Calculated properties

With HSE06 hybrid DFT, we obtain for Au on Ge's site in diamond-cubic Ge (space group Fd-3m) (at the measured lattice, charge 0, spin 1/2, about Cs symmetry, nucleus: Ge with 3 Ge at 2.43 to 2.48 Å and 1 Au at 2.48 Å, with the most spin, mean of 2 alike) (remark: sensitive to the k-mesh; rough, as it's sensitive to the k-mesh; the isotropic part lacks core polarization) an isotropic ⁷³Ge hyperfine coupling a of -40.5 MHz and an axial ⁷³Ge hyperfine coupling b (A∥ = a + 2b) of -8.69 MHz.

With r2SCAN on HSE06 geometries, we obtain for the complex formed by a Ge-site vacancy and a F-on-O substitution (V_Ge–F_O) in alpha-quartz germanium oxide (charge 0, spin 1/2, about C1 symmetry, nucleus: Ge with 4 O at 1.73 to 1.74 Å, 4.39 Å from the atom with the most spin) (remark: the isotropic part lacks core polarization) an isotropic ⁷³Ge hyperfine coupling a of 1.18 MHz and an axial ⁷³Ge hyperfine coupling b (A∥ = a + 2b) of -0.01 MHz.